Simulation summary

Formula  Space group  System  Functional  Remark  Result
2H-AlN  -  complex of titanium replacing aluminum and germanium replacing aluminum, charge -2, atom: Ge with 3 N at 1.99 to 2.10 Å and 1 Ti at 2.40 Å, part of the defect  r2SCAN ΔSCF  such values missed their lab check  core-level Ge 2p binding-energy shift (relative to Ge on Al's site at charge +1) -3.52 eV; initial-state part of the Ge 2p shift (relative to Ge on Al's site at charge +1) -3.02 eV; final-state (screening) part of the Ge 2p shift (relative to Ge on Al's site at charge +1) -0.50 eV
pseudomorphic Si0.5Ge0.5 on Si(001)  -  Ge atom (bonded to 2 Si at 2.39 to 2.69 Å and 2 Ge at 2.45 to 2.52 Å; 2.1 Å from the defect's centre; 6.6 Å into the Si0.5Ge0.5 from the interface) at a Ge vacancy (charge -2; 7.8 Å into the Si0.5Ge0.5 from the interface) in a stack  PBEsol ΔSCF on HSE06 geometries  atoms' shifts narrowly missed their lab check; one small model of the interface  core-level Ge 2p binding-energy shift (relative to the same atom without the defect) -0.78 eV; initial-state part of the Ge 2p shift (relative to the same atom without the defect) -0.68 eV; final-state (screening) part of the Ge 2p shift (relative to the same atom without the defect) -0.10 eV
cubic Y2O3  Ia-3  Ge on Y's site next to N on O's site, charge -2, on the Y site with 6 O at 2.28 Å, atom: Ge with 1 N at 1.86 Å and 2 O at 2.23 to 2.40 Å, part of the defect  PBEsol ΔSCF on r2SCAN geometries  such values missed their lab check  core-level Ge 2p binding-energy shift (relative to Ge on Y's site at charge +1) -2.49 eV
GeO2 film on the Ge(001) substrate  -  Ge atom (bonded to 4 Ge at 2.45 to 2.78 Å; 4.4 Å from the defect's centre; 5.2 Å into the Ge from the interface) at interstitial H (charge -1; 7.8 Å into the Ge from the interface) in a stack  HSE06 ΔSCF  atoms' shifts narrowly missed their lab check; one small model of the interface  core-level Ge 2p binding-energy shift (relative to the same atom without the defect) -0.80 eV
monoclinic ZrO2  P21/c  Al on Zr's site next to Ge on Zr's site, charge -1, atom: Ge with 5 O at 1.83 to 1.95 Å, part of the defect  PBEsol ΔSCF on r2SCAN geometries  such values missed their lab check  core-level Ge 2p binding-energy shift (relative to Ge on Zr's site at charge 0) -0.09 eV
hexagonal La2O3  -  germanium replacing lanthanum, charge -3, atom: Ge with 2 O at 2.00 to 2.09 Å and 2 La at 3.15 to 3.24 Å, part of the defect  r2SCAN ΔSCF  such values missed their lab check  core-level Ge 2p binding-energy shift (relative to Ge on La's site at charge +1) -2.91 eV; initial-state part of the Ge 2p shift (relative to Ge on La's site at charge +1) -2.02 eV; final-state (screening) part of the Ge 2p shift (relative to Ge on La's site at charge +1) -0.89 eV
SiO2 on Si0.75Ge0.25(001) strained to Si  -  Ge atom (bonded to 3 Si at 2.41 to 2.53 Å and 1 Ge at 2.43 Å; 3.6 Å from the defect's centre; 6.5 Å into the Si0.75Ge0.25 from the other interface) at a Si vacancy (charge 0; 8.9 Å into the Si0.75Ge0.25 from the interface) in a stack  HSE06 ΔSCF  atoms' shifts narrowly missed their lab check; one small model of the interface; the alloy is an ordered stand-in  core-level Ge 2p binding-energy shift (relative to the mean line inside the Si0.75Ge0.25 without the defect) 0.07 eV
argutite (GeO2)  -  complex of hydrogen at an interstitial site and an oxygen vacancy, charge +1, atom: Ge with 5 O at 1.79 to 1.86 Å, 2.1 Å from the defect  r2SCAN ΔSCF  such values missed their lab check; the H fills the vacancy  core-level Ge 2p binding-energy shift (relative to the perfect crystal) 0.52 eV; initial-state part of the Ge 2p shift (relative to the perfect crystal) 0.62 eV; final-state (screening) part of the Ge 2p shift (relative to the perfect crystal) -0.10 eV
HfO2 film on the Ge(001) substrate  -  Ge atom (bonded to 1 P at 2.40 Å and 3 Ge at 2.44 to 2.47 Å; bonded to the added P; 1.9 Å into the Ge from the interface) at a Ge dangling bond (backed by two Ge and one O) with P in place of the Ge (charge 0; 0.3 Å into the Ge from the interface) in a stack  PBEsol ΔSCF on HSE06 geometries  atoms' shifts narrowly missed their lab check; one small model of the interface; includes a wider rearrangement of the stack  core-level Ge 2p binding-energy shift (relative to the mean line inside the Ge without the defect) -0.07 eV; initial-state part of the Ge 2p shift (relative to the mean line inside the Ge without the defect) -0.09 eV; final-state (screening) part of the Ge 2p shift (relative to the mean line inside the Ge without the defect) 0.02 eV